## Ca2LiPSe in P4/mmm, tetragonal
LDA results
hole effective mass mh* harmonically averaged over directions: 0.283 m_0

## GaIn3Se2S2 in Cm, monoclinic
r2SCAN+D3(BJ) results
hole effective mass mh* harmonically averaged over directions: 0.429 m_0